Computed values

NdRuAsO (P4/nmm) / PBEsol+DMFT / highest long-lived on-site d-electron moment in the paramagnetic (PM) phase: 0.108 μB / largest equal-time local magnetic moment of any d shell: 1.475 μB / quasiparticle mass enhancement: 1.147
hexagonal Mn3Sn (P63/mmc, #194) / PBEsol+DMFT / highest long-lived on-site d-electron moment in the paramagnetic (PM) phase: 2.017 μB / largest equal-time local magnetic moment of any d shell: 2.685 μB
tetragonal O6TaTi2 (P42/mnm, #136) / PBEsol+DMFT / highest long-lived on-site d-electron moment in the paramagnetic (PM) phase: 0.333 μB / largest equal-time local magnetic moment of any d shell: 1.234 μB
Ta2Fe3Co, (10-10) film, about 12 Å thick (on the ordered crystal's own axes) / PBEsol+DMFT / highest long-lived on-site d-electron moment in the paramagnetic (PM) phase: 1.403 μB / largest equal-time local magnetic moment of any d shell: 2.186 μB / quasiparticle mass enhancement: 1.875
c-BN, Ni_B, site fraction 1/27 / PBEsol+DMFT / highest long-lived on-site d-electron moment in the paramagnetic (PM) phase: 2.074 μB / largest equal-time local magnetic moment of any d shell: 2.191 μB
rhombohedral MnNiSTe (R3m, #160), neutral Mn_Te, supercell size: 28 atoms / PBEsol+DMFT / highest long-lived on-site d-electron moment in the paramagnetic (PM) phase: 4.329 μB / largest equal-time local magnetic moment of any d shell: 4.387 μB
BCo6Hf2, (111) film, thickness ≈ 9 Å, indices referred to the ordered cell, Ni substituted for the outermost Co / PBEsol+DMFT / highest long-lived on-site d-electron moment in the paramagnetic (PM) phase: 0.240 μB / largest equal-time local magnetic moment of any d shell: 1.413 μB / quasiparticle mass enhancement: 1.491
monoclinic Co3CuNi (Cm, #8) / PBEsol+DMFT / highest long-lived on-site d-electron moment in the paramagnetic (PM) phase: 1.081 μB / largest equal-time local magnetic moment of any d shell: 1.686 μB / quasiparticle mass enhancement: 2.849
Hf2Mn3Ge4 (Fmmm) / PBEsol+DMFT / highest long-lived on-site d-electron moment in the paramagnetic (PM) phase: 2.071 μB / largest equal-time local magnetic moment of any d shell: 2.672 μB
Fe2ZnAl (P4/mmm) / PBEsol+DMFT / highest long-lived on-site d-electron moment in the paramagnetic (PM) phase: 1.811 μB / largest equal-time local magnetic moment of any d shell: 2.285 μB
full-Heusler Co2GaMn, Ge_Ga, site fraction 1/8 / PBEsol+DMFT / highest long-lived on-site d-electron moment in the paramagnetic (PM) phase: 3.351 μB / largest equal-time local magnetic moment of any d shell: 3.549 μB
Mn6Ge2P (P-62m), (10-10) surface, 5.5 Å film / PBEsol+DMFT / highest long-lived on-site d-electron moment in the paramagnetic (PM) phase: 3.522 μB / largest equal-time local magnetic moment of any d shell: 3.665 μB
hexagonal Mg2Ni3P (P63/mmc, #194), (10-10) surface plane, thickness t = 4.2 Å / PBEsol+DMFT / highest long-lived on-site d-electron moment in the paramagnetic (PM) phase: 0.111 μB / largest equal-time local magnetic moment of any d shell: 0.942 μB / quasiparticle mass enhancement: 1.319
orthorhombic CoFe5MnNi (Immm, #71) / PBEsol+DMFT / highest long-lived on-site d-electron moment in the paramagnetic (PM) phase: 2.769 μB / largest equal-time local magnetic moment of any d shell: 3.185 μB
tetragonal Fe4P2Sc (P42/mnm, #136), (001) surface plane, thickness t = 3.5 Å / PBEsol+DMFT / highest long-lived on-site d-electron moment in the paramagnetic (PM) phase: 1.809 μB / largest equal-time local magnetic moment of any d shell: 2.357 μB / quasiparticle mass enhancement: 3.788
CsCl-type InRh (Pm-3m, #221), Mg_In, site fraction 1/16 / PBEsol+DMFT / highest long-lived on-site d-electron moment in the paramagnetic (PM) phase: 0.069 μB / largest equal-time local magnetic moment of any d shell: 1.143 μB